Calculated properties

Within DFT (PBEsol), CdZnSe2 (P3m1) (+1.5% uniaxial strain along [0001], other dimensions held) is found to have a hole conductivity effective mass (directional harmonic mean) of 0.178 m_e, a strain energy of 1.681 meV per atom and a σ_uniaxial (tensile > 0) of 1.607 GPa.

NaCu3O2 (R-3m) was studied in HSE06 hybrid DFT, where its theoretical band gap E_g equals 2.71 eV.

Ga3PAs2 (Cm) (uniaxial strain ε = +2% along [010]) was studied in MACE-MPA-0 (machine-learned potential), where its min. optical phonon freq. at Γ (imag. as negative) equals 67.50 cm-1.

Rb4PCl (P-6m2) was studied in DFT (PBEsol) (remark: doubtful: the gap is so narrow that the bands may be crossed or inverted), where its theoretical band gap E_g equals 0.10 eV.

Within r2SCAN meta-GGA, ThCr2Si2-type LaCo2P2 (spin polarization neglected) (remark: doubtful: it includes the strain energy of another functional's geometry) is found to have a ΔE vs. the FM-initialized calculation of 50.76 meV per Co atom.

TaTi4C5 (I4/mmm) (+1.6% biaxial strain parallel to (100)) was studied in DFT (PBE), where its average DOS within approximately ±0.2 eV of the Fermi level equals 0.224 states/eV per atom, its strain energy equals 9.062 meV per atom and its average in-plane stress (σ_xx + σ_yy)/2 (tensile > 0) equals 8.653 GPa.

Ta5NbN3 (Cm) (-1% biaxial strain parallel to (001)) was studied in DFT (PBE), where its average DOS within approximately ±0.2 eV of the Fermi level equals 0.364 states/eV per atom, its strain energy equals 3.777 meV per atom and its average in-plane stress (σ_xx + σ_yy)/2 (tensile > 0) equals -4.689 GPa.

Within DFT (PBEsol), Ga3P2As (I-4m2) is found to have a second-order elastic constant C33 of 125.6 GPa, a second-order elastic constant C44 of 62.84 GPa, a Poisson's ratio (Voigt–Reuss–Hill average) of 0.242, a Vickers hardness H_V from an empirical formula of 7.494 GPa, a v_L (polycrystal) of 5.646 km s⁻¹ and a polycrystalline transverse sound velocity of 3.292 km s⁻¹.